Simulation summary

formula	space group	case	theory	remark	substitution energy [eV]
ZnMgSiO4	I2_12_12_1	indium replacing zinc, 1 in 4	PET-OMat-S (machine-learned potential)	-	1.6
TaAl3	Cmmm	Nb substituting for Ta, 1 in 9	PET-OMAD-S (machine-learned potential)	-	-0.3
GeC7	P-43m	silicon replacing germanium, 1 in 8	PET-OMat-S+D3(BJ) (machine-learned potential)	-	-2.2
LuNiBi	I-4m2	Pb substituting for Bi, under -1% of biaxial strain in the (001) plane, 1 in 8	PET-OMAD-S (machine-learned potential)	-	0.4
Cu3SbSe4	I-42m	Br substituting for Se, 1 in 16	PET-MAD-S 1.6 (machine-learned potential)	-	-0.3
zinc-blende AlAs	F-43m	germanium replacing arsenic, 1 in 27	DFT-r2SCAN	-	2.3
MgZn2O3	P3m1	Li substituting for Mg (site 1 of 2), 1 in 6	DFT-r2SCAN	-	3.7
Bi3Te2Se	P3m1	chlorine replacing selenium (site 1 of 2), 1 in 6	PET-OMat-S+D3(BJ) (machine-learned potential)	-	-0.6
Ru4LaP12	Im-3	iridium replacing ruthenium, 1 in 8	vdW-DF-C09	doubtful: it includes the strain energy of another functional's geometry	-0.8
ordered Ta0.5Nb0.5N	P-6m2	bismuth replacing niobium (site 1 of 2), 1 in 12	DFT-PBEsol	-	6.9
Ga4TeSe2S	P3m1	Si substituting for Ga (site 1 of 4), 1 in 16	DFT (LDA)	doubtful: it includes the strain energy of another functional's geometry	1.3
ordered Hf0.5Ti0.5O2	P2_12_12	bismuth replacing titanium, 1 in 4	DFT-PBE	doubtful	6.6
Mo3TiN4	P-6m2	bismuth replacing molybdenum (site 2 of 2), 1 in 12	DFT-PBEsol	-	5.9
vacancy-ordered double perovskite Cs2TeI6	-	antimony replacing tellurium, 1 in 4	PET-MAD-S 1.6 (machine-learned potential)	-	-0.5
MoW2Si6	Fmmm	germanium replacing silicon (next to 3 Mo, 5 Si and 2 W), 1 in 18	PET-OMAD-S (machine-learned potential)	-	0.7
GaIn3P2As2	R3m	silicon replacing arsenic (next to 3 Ga and 1 In), 1 in 8	DFT (LDA)	doubtful: it includes the strain energy of another functional's geometry	1.4
Ga8Se5S3	P1	Cl substituting for S (site 2 of 3), 1 in 6	SevenNet-l3i5+D3(BJ) (machine-learned potential)	-	0.0
NaAgSc2Te2Se2	P4/mmm	Zn substituting for Ag, 1 in 4	optB86b-vdW	doubtful: it includes the strain energy of another functional's geometry	-0.5
BiSbTe3	-	lead replacing bismuth in a sheet, 1 in 4	DFT-PBE	doubtful: it includes the strain energy of another functional's geometry	0.4
PbSiC2	R3m	antimony replacing lead, under -1% of biaxial strain in the (0001) plane (on the ordered crystal's own axes), 1 in 7	DFT-PBE	doubtful	-0.7
TaSiC2	P-4m2	phosphorus replacing carbon, 1 in 16	MACE-MPA-0 (machine-learned potential)	-	0.0
GaB2As3	P3m1	zinc replacing boron (site 1 of 4), 1 in 16	PBE+D3(BJ)	doubtful: it includes the strain energy of another functional's geometry	-0.3
ordered Ge1.5Si1.5N4	C2	indium replacing silicon (site 1 of 2), 1 in 6	DFT (LDA)	doubtful: it includes the strain energy of another functional's geometry	4.4
Cd4MgSe3Te2	Cm	lithium replacing cadmium (site 4 of 4), 1 in 12	DFT-r2SCAN	doubtful: it includes the strain energy of another functional's geometry	-0.1